DFT results

Q: What does DFT (PBE) give for the (11-20) surface of In2Al3AsSb4 (space group R3m) (4.4 Å film)?
A: The calculated smallest direct gap is 1.449 eV.

Task: estimate the DFT (PBE) result for the Cr (001) surface (space group Im-3m, No. 229) (10.0 Å film) (remark: doubtful).
Answer: density of states within about 0.2 eV of the Fermi level 1.310 states/eV per atom

Task: estimate the DFT (PBEsol) result for a neutral H vacancy in SrHBr (space group P4/nmm) (24-atom cell, from the pure elements).
Answer: formation energy 1.39 eV

Task: estimate the rev-vdW-DF2 result for the 4H-Ge (0001) surface (space group P63/mmc, No. 194) (6.7 Å film, hydrogen-capped) (remark: doubtful: it includes the strain energy of another functional's geometry).
Answer: surface energy relative to the bulk and H2 molecules 0.453 J/m²

Q: What does DFT (PBE) give for Bi3 Sb1 Se1 Te5 (space group Cm, No. 8)?
A: The lattice constant a is 21.50 Å, the lattice constant b is 4.368 Å, the lattice constant c is 7.575 Å, the density is 6.885 g/cm³, the mean distance to the nearest neighbour is 3.039 Å and the β of the conventional cell is 96.43 °.

Q: What does DFT (PBE) give for Ga_Al in Al1 B4 Ta1 (space group Pmmm, No. 47) (1 in 4)?
A: The lattice constant a is 3.037 Å, the lattice constant b is 3.374 Å, the lattice constant c is 5.277 Å, the mean distance from the doped site to its 12 nearest neighbours is 2.480 Å and the change in volume per atom is 1.610 %.

Task: estimate the PET-OMAD-S (machine-learned potential) result for the C2 W1 Zr1 (11-20) surface (space group P-6m2, No. 187) (4.6 Å film).
Answer: surface energy 2.68 J/m²

Q: What does DFT (r2SCAN) give for Ge2 Lu1 Nb1 O8 (space group I-4m2, No. 119)?
A: The elastic constant C44 is 84.59 GPa, the highest zone-centre vibration of the computed cell is 908.1 cm⁻¹, the Poisson's ratio (Hill average) is 0.312, the longitudinal speed of sound in a polycrystal is 7.117 km/s, the transverse speed of sound in a polycrystal is 3.723 km/s and the elastic Debye temperature is 546.4 K.